Computed values

Mg14Sc2N3 [P-3m1] | r2SCAN | shear modulus G: 32 GPa | Young's modulus E: 81 GPa
NbZr4Ge2Si [I4/mcm] | PBEsol | shear modulus G: 85 GPa | Young's modulus E: 212 GPa